DFT results

When Hf₃TiN₄ in Pmmm, no. 47 is calculated with r²SCAN, the dimensionless electron–phonon coupling λ_el-ph is 0.968 and the electron mean free path at room temperature is 3.354 nm.

When Ba₂AlNbO₆ in Fm-3m, no. 225 is calculated with PET-OMAD-S (machine-learned potential), the Poisson's ratio (Voigt–Reuss–Hill average) is 0.255, the polycrystalline longitudinal sound velocity is 6.714 km/s, the transverse wave speed c_T in a polycrystalline solid is 3.852 km/s and the Debye temperature derived from elastic moduli is 548.1 K.

We ran r²SCAN on PbSi₅ in C2/m, no. 12 (+2.4% (001) biaxial strain) and found that its length of lattice vector a is 18.04 Å, its length of lattice vector b is 4.093 Å, its cell length c is 7.936 Å, its calculated density is 4.052 g/cm3, its mean distance to the closest neighbouring atom is 2.413 Å and its d_min(Pb–first shell) is 2.651 Å.

We ran r2SCAN+rVV10 on Zr₂S₃Te in P3m1, no. 156 and found that its average volume per atom is 24.8 Å³ per atom.

We ran PBEsol on V₂Pd in P4/nmm, no. 129 (remark: without LO-TO splitting) and found that its top zone-centre optical mode is 329 cm^-1.

When Fe₆IrRh₂Au₃ in C2/m, no. 12 is calculated with PBEsol, the total magnetic moment per atom is 1.61 μB per atom.

When Cs₂TlVSe₄ in I-42m, no. 121 (at 0.5 GPa) is calculated with r²SCAN, the volume change is -2.804 %.

When monoclinic Cu₂SnS₃ (at 6 GPa) is calculated with PBEsol, the min. optical phonon freq. at Γ (imag. as negative) is 45.30 cm^-1.

We ran r²SCAN on PbSn5Te6 in C2/m and found that its average volume per atom is 32.8 Å³ per atom.

We ran r²SCAN on TiSi4TaC6 in P3m1 (+2.4% biaxial strain in the (10-10) plane) (remark: doubtful) and found that its dimensionless electron–phonon coupling λ_el-ph is 0.758 and its electron mean free path at room temperature is 3.240 nm.

When Ni₅Sn in Cmmm, no. 65 is calculated with r2SCAN+rVV10, the formation energy is -0.06 eV/atom.

We ran PET-OMat-S (machine-learned potential) on TiTaZrAl₅ in P4/mmm, no. 123 and found that its formation energy is -0.34 eV/atom.